Within DFT-LDA, an antiparallel bilayer of InSe in AbbA CbbC stacking (sites lettered from the bottom, anions in capitals) (remark: not checked against measurements) is found to have a computed band gap of 1.02 eV. Mo(NH2)Cp adsorbed on Mo/N-terminated β-Mo2N(001) was studied in rev-vdW-DF2, where its net Bader charge on the adsorbate equals -0.23 e, its work function change on adsorption (one adsorbate per 1.08 nm²) equals -0.66 eV and its highest harmonic wavenumber of the adsorbate equals 3392 cm-1. Within scalar-relativistic ωB97M-V, an isolated neutral O–Cl atom pair (ΔE = E_pair − ΣE_atom, lowest electronic state identified) (remark: not checked against measurements) is found to have an interaction energy (1.4 Å apart) of -2.309 eV. an isolated neutral Be–Re atom pair (ΔE = E_pair − ΣE_atom, lowest electronic state identified) was studied in scalar-relativistic ωB97M-V (remark: not checked against measurements; lacks spin-orbit coupling, which matters here), where its interaction energy (0.7 Å apart) equals 160.1 eV, its interaction energy (0.8 Å apart) equals 96.57 eV, its interaction energy (0.9 Å apart) equals 59.06 eV, its interaction energy (1 Å apart) equals 36.96 eV, its interaction energy (1.1 Å apart) equals 23.39 eV and its interaction energy (1.2 Å apart) equals 14.98 eV. Co on Al's site in GaAl7N8 (Cm) (an ordered alloy, on the 2a site with 4 N neighbours at a mean 1.90 Å, in the growth that favours it most, with chemical potentials relative to the elements of -0.12 eV for Co and -2.23 eV for Al) was studied in r2SCAN with HSE06 band edges (remark: not checked against measurements), where its formation energy with Fermi level at valence band top (charge +2) equals 1.09 eV, its formation energy with Fermi level at valence band top (charge +1) equals 1.50 eV, its formation energy with Fermi level at valence band top (charge 0) equals 2.58 eV, its formation energy with Fermi level at valence band top (charge -1) equals 4.97 eV, its formation energy with Fermi level at valence band top (charge -2) equals 10.27 eV and its formation energy with Fermi level in mid gap equals 2.36 eV. Within r²SCAN, monoclinic HfO2 (No. 14) (baddeleyite cell with a < b < c and β = 100°, tensile strain along [10-1] under uniaxial-stress conditions) is found to have a lowest phonon frequency (over a small supercell's wavevectors without the translations, negative if imaginary, at 10% tensile strain) of 2.44 THz. Within r2SCAN+rVV10, the Ga2Se3 analogue of monolayer α-In2Se3 (at +1% biaxial strain, in a form with sixfold metals and the middle anion moved along a lattice vector, on the polar form's lattice) (remark: not checked against measurements) is found to have an energy relative to the polar form of 16.57 meV per 5-atom cell. AlHF2* dissociation to AlF2* + H* on the NiAl(110) surface exposing both Al and Ni was studied in rev-vdW-DF2 (remark: this method puts whole depositions too far uphill), where its reaction energy (each species adsorbed separately) equals -0.12 eV.